Within DFT (r2SCAN), TiNb4C4 in I4/m is found to have a cell parameter a of 7.019 angstrom, a cell parameter along the c axis of 4.483 angstrom, a mass density of 7.029 g/cc, a mean NN distance of 2.094 angstrom and an average bond length from Nb to its 5 closest atoms of 2.215 angstrom.
Within PBEsol+DMFT, an ultrathin sheet of Cr1 Ga1 Se3 in Cmc21 (2-layer-thick film) is found to have a largest lasting magnetic moment of any d shell in the paramagnetic regime of 3.247 μ_B and a largest instantaneous d-shell moment m_inst of 3.444 μ_B.
Within DFT-PBEsol, the (110) surface of Mg5NiZn4 in P4/mmm (6.7 Å film) (remark: doubtful: the cells may differ in a second way, such as a distortion that only some of them made, so their differences needn't come from the stated change) is found to have a surface energy of 0.95 J/m^2.
Within BEEF-vdW, the (010) surface of Ca2Pt2Cd in Immm (5.8 Å film) (remark: doubtful: it includes the strain energy of another functional's geometry) is found to have a surface energy of 0.90 J/m^2.
Al substituting for Zn in Y2NiZnO6 in R-3 (1 in 4) was studied in r2SCAN+rVV10, where its theoretical largest energy gap near the Fermi level equals 0.945 eV and its theoretical energy separation between the highest filled and lowest empty states equals 0.000 eV.
Within hybrid DFT (HSE06), Al2 Ni4 Sc1 Ti1 in P4/mmm is found to have a density of states within about 0.4 eV of the Fermi energy of 0.446 states/eV per atom.
Sn substituting for As (Sn(As)) (next to 4 In) in As3 Ga1 In6 P4 in Cm (1 in every 9 substituted) was studied in hybrid DFT (HSE06), where its substitution energy E_sub equals 1.89 eV.
Within DFT (LDA), a neutral vacancy on the Ge sublattice (V(Ge)) (next to 2 Ge and 2 Si) in Ge1 Si2 in Fmmm (60-site supercell, μ_Si at the Si-rich limit) (remark: doubtful: it includes the strain energy of another functional's geometry) is found to have a formation energy E_f of 2.97 eV.